formula  space group  case  lab value  theory  remark  ΔH$_{f}$ [eV/atom]
ScAlN$_{2}$  Pna2$_{1}$, no. 33  -  -  r²SCAN  doubtful: it includes the strain energy of another functional's geometry  -1.77
TiMoCo$_{2}$  Cmmm, no. 65  -  -  AM05  -  -0.13
HfTi$_{3}$Si$_{3}$Ge  Pm, no. 6  -  -  LAK  doubtful: it includes the strain energy of another functional's geometry  -0.66
hexagonal Co2Ge  P63/mmc  -  -  PBEsol  doubtful  -0.17
SnPbGe$_{2}$P$_{2}$As$_{2}$  Cm, no. 8  -  -  PET-MAD-S 1.6 (machine-learned potential)  -  0.08
wurtzite lithium bromide  -  -  LiBr (NaCl type, Fm-3m): formation enthalpy -83.9 kcal/mol (298 K)  vdW-DF2  -  -1.94
Nb$_{3}$AsP$_{2}$  C2, no. 5  -  -  PBEsol  -  -0.98
Hf$_{4}$Ti$_{3}$N$_{7}$  C2/m, no. 12  -  -  PET-OMAD-S (machine-learned potential)  -  -1.93
NaFe$_{2}$F$_{6}$  P4$_{2}$/mnm, no. 136  -  -  PBE+U  -  -2.70
Ca$_{3}$SnSe$_{4}$  Pmmm, no. 47  -  -  LDA  -  -1.67
LaPbP  P$\bar{6}$m2, no. 187  -  -  MACE-MPA-0 (machine-learned potential)  -  -0.54
TiPtTe$_{4}$  P2/m, no. 10  -  -  PBE+D3(BJ)  -  -0.43
SnSi$_{2}$Ge$_{3}$  Cm, no. 8  ordered, space group Cm  -  PET-OMat-S (machine-learned potential)  -  0.07
Cu$_{3}$CrMn$_{2}$O$_{6}$  C2/m, no. 12  -  -  PBE+U  -  -1.60
SnMoTe$_{4}$  P$\bar{3}$m1, no. 164  -  -  r²SCAN+rVV10  doubtful: it includes the strain energy of another functional's geometry  -0.01
ordered CdS₀.₂₅Se₀.₂₅Te₀.₅  R3m, rhombohedral  -  -  PET-OMat-S+D3(BJ) (machine-learned potential)  -  -0.45
In$_{3}$Ga$_{4}$As$_{3}$Sb$_{4}$  R3m, no. 160  -  -  PBE  -  -0.18
Mg$_{2}$YCSb  P4/mmm, no. 123  -  -  PET-OMAD-S (machine-learned potential)  -  -0.43
silicon carbide  P6$_{3}$/mmc, no. 194  -  SiC (β, cubic, F-43m): formation enthalpy -65.3 kJ/mol, or -0.338 eV/atom (298 K)  WC  doubtful: it includes the strain energy of another functional's geometry  0.49
MnVAs$_{2}$  P$\bar{3}$m1, no. 164  -  -  PET-OMat-S (machine-learned potential)  -  -0.33
Mo$_{4}$Fe$_{2}$B  Fd$\bar{3}$m, no. 227  -  -  PBE  -  -0.02
Ga$_{2}$PSb  Ima2, no. 46  -  -  PBE  -  -0.21
SnSi$_{3}$O$_{8}$  R3m, no. 160  -  -  SevenNet-0 (machine-learned potential)  -  -2.38
β′-MgAg  -  -  formation enthalpy -37 kJ/mol  PBE  -  -0.25
Sc$_{2}$BiFeO$_{6}$  Cm, no. 8  -  -  PBEsol  -  -2.28
tungsten trisulfide  P4/nmm, no. 129  -  -  PET-OMat-S (machine-learned potential)  doubtful: it includes the strain energy of another functional's geometry  -0.07
Ca$_{2}$AuAg  Fm$\bar{3}$m, no. 225  -  -  PBE  -  -0.53
TiCoNiAl  P4mm, no. 99  -  -  PET-OMat-S (machine-learned potential)  -  -0.52
NaYCdN$_{2}$  P$\bar{4}$m2, no. 115  -  -  TPSS  doubtful: it includes the strain energy of another functional's geometry  -0.28
LaNi$_{4}$Al$_{8}$  I4/mmm, no. 139  -  -  PBE  -  -0.56
LiV$_{2}$O$_{4}$  P2/m, no. 10  -  -  PBE  -  -2.28
Ge$_{8}$Se$_{3}$Te$_{5}$  Cm, no. 8  -  -  LDA  doubtful: it includes the strain energy of another functional's geometry  -0.15